{"compound": "rhombohedral BiSbSnTe4", "space_group": "R3m", "method": "LDA", "computed HOMO-LUMO gap [eV]": 0.173}
{"compound": "trigonal AsGa3PSb", "space_group": "P3m1", "system": "V_As (q = 0) center, simulation box of 24 atoms", "method": "PBEsol+D3", "computed HOMO-LUMO gap [eV]": 0.000}
{"compound": "SnSi5", "space_group": "I-4m2", "system": "neutral Sn vacancy, 30-atom cell", "method": "GGA-PBEsol", "computed HOMO-LUMO gap [eV]": 0.000}
{"compound": "trigonal GeSiSn", "space_group": "P3m1", "system": "V_Ge (q = 0) center (next to 3 Ge and 1 Si), simulation box of 36 atoms", "method": "HSE06", "remark": "doubtful: the moment doesn't fit the electron count, so bands are partly filled on this k-mesh", "computed HOMO-LUMO gap [eV]": 0.000, "cell spin magnetic moment [μ_B]": 1.479, "largest local magnetic moment (spin contribution) [μ_B]": 0.103}
{"compound": "YScInN3", "space_group": "Imm2", "system": "Si substituting for In, under -1% of biaxial strain in the (100) plane, 1 in 5", "method": "r2SCAN+rVV10", "computed HOMO-LUMO gap [eV]": 0.000}
{"compound": "Ga4Se3S", "space_group": "P3m1", "system": "neutral S vacancy, 32-atom cell", "method": "HSE06", "computed HOMO-LUMO gap [eV]": 0.815}
{"compound": "clausthalite (PbSe)", "system": "S_Se center, site fraction 1/16", "method": "GGA-PBEsol", "computed HOMO-LUMO gap [eV]": 0.136}
{"compound": "β-Ge3N4", "system": "C_N center (site 2 of 2), site fraction 1/16", "method": "PBE0@PBE", "computed HOMO-LUMO gap [eV]": 2.507, "cell spin magnetic moment [μ_B]": 1, "largest local magnetic moment (spin contribution) [μ_B]": 0.244}
{"compound": "monoclinic As3Ga3In2Sb2", "space_group": "Cm", "system": "Sb_In (q = 0) center (next to 1 As and 3 Sb), simulation box of 30 atoms", "method": "HSE06", "computed HOMO-LUMO gap [eV]": 0.000}
{"compound": "trigonal Bi4P2SeTe5", "space_group": "P3m1", "method": "HSE06", "computed HOMO-LUMO gap [eV]": 0.153}
{"compound": "rhombohedral ordered In0.25Al0.75As", "space_group": "R3m", "system": "Sn_As center (site 4 of 4), with 25% tin", "method": "GGA-PBE", "computed HOMO-LUMO gap [eV]": 0.000}
{"compound": "monoclinic ordered SnS1.75Se0.25", "space_group": "Pm", "system": "Sb_Sn center (site 4 of 4), site fraction 1/8", "method": "revPBE+D3(BJ)", "remark": "doubtful: the moment doesn't fit the electron count, so bands are partly filled on this k-mesh", "computed HOMO-LUMO gap [eV]": 0.000}
{"compound": "cubic AsIn4N3", "space_group": "P-43m", "system": "P_N center, site fraction 1/12", "method": "LDA", "computed HOMO-LUMO gap [eV]": 0.000}
{"compound": "orthorhombic PtSiTi", "space_group": "Pnma", "system": "Al_Si center, site fraction 1/8", "method": "optB88-vdW", "computed HOMO-LUMO gap [eV]": 0.000}
{"compound": "rhombohedral Al2NP", "space_group": "R3m", "system": "Ge_P center, with 25% germanium", "method": "PBEsol+D3", "computed HOMO-LUMO gap [eV]": 0.000}
{"compound": "Cd3ZnS4", "space_group": "P-43m", "system": "neutral Cd interstitial, 32-atom cell", "method": "mBJ", "computed HOMO-LUMO gap [eV]": 1.474}